rock-salt rubidium chloride
functional: HSE06
calculated band gap: 6.06 eV
measured: band gap 8.35 eV (NaCl structure)

ordered AlP0.2As0.6Sb0.2 (Cm)
functional: PBE+D3(BJ)
calculated band gap: 1.06 eV

WTiO4 (Cmmm), +3% uniaxial strain along [010]
functional: PBE
calculated band gap: 0.00 eV

GeBi2Te4, 2D slab
functional: HSE06@PBE
calculated band gap: 0.73 eV